Computed values

Within r2SCAN on r2SCAN+rVV10 geometries, a surface Hf atom (bonded to 6 O, and to Cl of the adsorbate; 1.3 Å below the adsorbate-free surface's top heavy atom; one of 4 alike) beside reacted SiMeCl3 (split into CH3Cl2Si (on Hf and O) and Cl (on Hf)) on bare m-HfO2(-111) surface (θ = 0.76 nm⁻²) (remark: other products may be lower) is found to have a ground-state QTAIM charge of Hf of 2.62 e, an atoms-in-molecules (AIM) charge on Hf with the core vacancy present and its charge counted of 2.74 e and an initial-state Hf 4f7/2 CLS range over like atoms (max − min) of 0.46 eV.